Computed values

freestanding (001)-oriented rutile TiO2 (P42/mnm) film 10 cation layers thick, p(2×2), both faces with 2 O replaced by 2 Cl apiece, per 84 Å² cell; LDA on r2SCAN+rVV10 geometries (remark: not checked against measurements; these methods wrongly put other TiO2 phases below rutile); energy relative to bulk rutile (P42/mnm) and free HCl and H2O at 0 K: 235.8 meV per cation